First-principles data

Within DFT (PBE), Sb replacing Sn in ordered Si0.5Ge0.25Sn0.25 in No. 160 (1 in every 7 substituted) is found to have a substitution energy of 0.42 eV. Within DFT (PBEsol), As replacing P in cementite-type Pd3P (1 in every 8 substituted) is found to have a substitution energy of 0.79 eV. Cd replacing Al (next to 9 Al and 3 Mo) in MoAl5 in No. 2 (1 in every 30 substituted) was studied in r2SCAN+D3(BJ)-ATM (remark: doubtful: it includes the strain energy of another functional's geometry), where its substitution energy equals 1.06 eV. Sb substituting for Ti in Ti3Si3N8 in P-6 (1 in 6) was studied in DFT (PBEsol), where its substitution energy equals 5.76 eV. Te replacing As in wurtzite aluminum arsenide in No. 186 (1 in every 18 substituted) was studied in PET-OMAD-S+D3(BJ) (machine-learned potential), where its substitution energy equals 0.20 eV. Within MACE-MPA-0 (machine-learned potential), Se replacing N (next to 2 In and 4 Sc) in ordered Sc0.5In0.5N in No. 123 (1 in every 16 substituted) is found to have a substitution energy of 1.96 eV. Within DFT (PBE), Si substituting for Ga (site 2 of 3) in InGaN2 in Cm (1 in 9) (remark: doubtful: it includes the strain energy of another functional's geometry) is found to have a substitution energy of -0.69 eV. Cl replacing O (site 3 of 3) in TiV3O8 in No. 65 (1 in every 16 substituted) was studied in WC (remark: doubtful: it includes the strain energy of another functional's geometry), where its substitution energy equals 2.69 eV. Within DFT (r2SCAN), Si at a substitutional site in A7 antimony (1 in every 32 substituted) is found to have a substitution energy of 0.73 eV. Al replacing Ti in ScTi3N4 in No. 221 (1 in every 12 substituted) was studied in MACE-MPA-0 (machine-learned potential), where its substitution energy equals 1.77 eV. Within LAK, Ge replacing Sb in SrCuSb in No. 194 (1 in every 8 substituted) (remark: doubtful: it includes the strain energy of another functional's geometry) is found to have a substitution energy of 1.00 eV. Within DFT (PBE), Li replacing Mg in KMgAs in No. 59 (at a (100) biaxial strain of -3% (ordered structure's axes), site fraction 1/8) is found to have a substitution energy of 0.80 eV. Pb replacing Cu in delafossite YCuO2 in No. 166 (1 in every 7 substituted) was studied in DFT (PBE) (remark: doubtful: it includes the strain energy of another functional's geometry), where its substitution energy equals 1.22 eV. Ga replacing Al in ordered In0.5Al0.5P in No. 115 (1 in every 8 substituted) was studied in MACE-MPA-0 (machine-learned potential), where its substitution energy equals 0.47 eV. Within DFT (r2SCAN), Ga replacing Cd (site 2 of 2) in ordered Mg0.5Cd0.25Zn0.25O in No. 8 (1 in every 4 substituted) (remark: doubtful) is found to have a substitution energy of -0.16 eV. Within DFT (LDA), Mg replacing Sr in calcite-type strontium carbonate (1 in every 8 substituted) (remark: doubtful: it includes the strain energy of another functional's geometry) is found to have a substitution energy of 1.30 eV. Ti replacing Hf in HfSiS in No. 129 (biaxial ε∥ = -1% on (001), doping level 1/8) was studied in LAK (remark: doubtful: it includes the strain energy of another functional's geometry), where its substitution energy equals 0.54 eV. Fe replacing Nb in NbSnS4 in No. 156 (1 in every 4 substituted) was studied in rev-vdW-DF2 (remark: doubtful), where its substitution energy equals 2.15 eV. Within DFT (LDA), Sb substituting for S (site 3 of 4) in HgZn3S4 in Pm (under +2% of biaxial strain in the (010) plane ({11-20} on the underlying hexagonal axes), 1 in 16) (remark: doubtful: it includes the strain energy of another functional's geometry) is found to have a substitution energy of 2.85 eV. Within DFT (PBEsol), Hf replacing Zr in Zr3TaC4 in No. 221 (1 in every 12 substituted) is found to have a substitution energy of -0.15 eV. Si replacing As in Mg2AsCl in No. 156 (at a (0001) biaxial strain of -1.2% (ordered structure's axes), site fraction 1/9) was studied in DFT (PBEsol) (remark: doubtful), where its substitution energy equals 2.32 eV. Within DFT (PBE), Al replacing Si in Ge5Si in No. 156 (1 in every 4 substituted) is found to have a substitution energy of 0.23 eV. Ga substituting for Si in Ta2Si in Ibam (under -1% of biaxial strain in the (100) plane, 1 in 8) was studied in DFT (PBE) (remark: doubtful: it includes the strain energy of another functional's geometry), where its substitution energy equals 1.05 eV. Br replacing Se (site 2 of 3) in ordered GaTe0.25Se0.75 in No. 156 (1 in every 12 substituted) was studied in PBE+D3(BJ) (remark: doubtful), where its substitution energy equals 0.67 eV. Within PET-OMat-S (machine-learned potential), Cd replacing Sb (next to 1 Se and 5 Te) in a sheet of ordered BiSbSe0.5Te2.5 (1 in every 4 substituted) is found to have a substitution energy of -0.06 eV. Within DFT (PBE), Si replacing Ge in Ge3C5 in No. 215 (1 in every 24 substituted) is found to have a substitution energy of -1.36 eV. Within DFT (r2SCAN), Sc replacing Zr in ordered Hf0.5Zr0.5 in No. 187 (1 in every 18 substituted) (remark: doubtful: it includes the strain energy of another functional's geometry) is found to have a substitution energy of -0.12 eV. Hf replacing Zr in ZrMo2 in No. 141 (biaxial ε∥ = -0.8% on (001), doping level 1/8) was studied in rev-vdW-DF2 (remark: doubtful: it includes the strain energy of another functional's geometry), where its substitution energy equals -0.11 eV. Within DFT (PBE), Cu replacing Cd in Zn2CdSb2P4 in No. 111 (1 in every 4 substituted) is found to have a substitution energy of 0.62 eV. Within DFT (r2SCAN), Ga replacing Si (site 5 of 5) in ordered Sn0.0625Ge0.0625Si0.875 in No. 111 (1 in every 28 substituted) (remark: doubtful: it includes the strain energy of another functional's geometry) is found to have a substitution energy of 0.54 eV. Ge replacing Si (next to 6 Ni and 3 Pd) in PdNiSi in No. 157 (1 in every 9 substituted) was studied in DFT (r2SCAN), where its substitution energy equals 0.83 eV. Al replacing Si (next to 4 Mo, 2 Si and 4 W) in W2Mo3Si3 in No. 15 (1 in every 12 substituted) was studied in DFT (PBEsol), where its substitution energy equals 0.72 eV.